{"formula": "bare C54-TiSi2(001)", "case": "surface Ti atom (bonded to 8 Si, and to Cl and Ta of the adsorbate; level with the adsorbate-free surface's top heavy atom; one of 2 alike) beside reacted TaCl5 (split into Cl4Ta (on Si and Ti) and Cl (on Ti)), coverage 0.64 per nm²", "xc": "RPBE ΔSCF on r2SCAN+rVV10 geometries", "remark": "its lab check passed, but had no case like this; the thin slab distorts; the surface is metastable, as it has a lower form; other products may be lower", "ΔE_B(Ti 2p3/2) relative to the substrate line [eV]": 0.60}
{"formula": "clean (100)-oriented TiN surface", "case": "surface Ti atom (bonded to 5 N and H, and to C of the adsorbate; 0.1 Å below the adsorbate-free surface's top heavy atom) beside intact adsorbed (benzene)(1,3-cyclohexadiene)ruthenium, coverage 0.86 per nm²", "xc": "PBEsol ΔSCF on r2SCAN+rVV10 geometries", "remark": "its lab check passed, but had no case like this; partly dissociated, with a bond stretched by over 18%", "ΔE_B(Ti 2p3/2) relative to the substrate line [eV]": 0.17}
{"formula": "clean anatase-TiO2(101) slab", "case": "surface Ti atom (bonded to 5 O, and to Cl of the adsorbate; 0.7 Å below the adsorbate-free surface's top heavy atom; one of 3 alike) beside the adsorbed product of the step HfCl4 → HfCl3* + Cl*, coverage 0.86 per nm²", "xc": "PBEsol ΔSCF on r2SCAN+rVV10 geometries", "remark": "its lab check passed, but had no case like this; the product may have lower forms; less sure, as electrons probably drifted into a level that the hole pulls down; less sure for a transition metal in a compound", "ΔE_B(Ti 2p3/2) relative to the substrate line [eV]": 0.04}
{"formula": "α-cristobalite SiO2(101) with 4.9 Q³ silanols/nm²", "case": "Ti atom (in C3H11HfO6Ti; bonded to 4 O) of the adsorbed product of the step Hf-O-H* + Ti(OMe)4 → Hf-O-Ti(OMe)3* + MeOH (earlier: HfCl4 binds at O-H and loses Cl as HCl, then H2O replaces the grafted group's Cl with OH, releasing HCl (three times)), coverage 0.61 per nm²", "xc": "PBEsol ΔSCF on r2SCAN+rVV10 geometries", "remark": "not checked against measurements; the product may have lower forms; less sure for a transition metal in a compound", "core-level Ti 2p3/2 binding-energy shift (relative to Ti bonded to 4 O in gaseous Ti(OMe)4) [eV]": 0.68}
{"formula": "β-Si3N4 (0001) with surface densities of 6.0 nm⁻² for NH2 and 6.0 nm⁻² for NH", "case": "Ti atom (bonded to 4 Br, and to N of the surface) of intact adsorbed TiBr4, coverage 0.67 per nm²", "xc": "r2SCAN ΔSCF on r2SCAN+rVV10 geometries", "remark": "not checked against measurements; less sure, as electrons probably drifted into a level that the hole pulls down; less sure for a transition metal in a compound", "Ti 2p3/2 core-level shift with respect to Ti bound to 4 Br atoms in gaseous TiBr4 [eV]": -2.87, "screening contribution to the Ti 2p3/2 binding energy shift with respect to Ti bound to 4 Br atoms in gaseous TiBr4 [eV]": -1.67}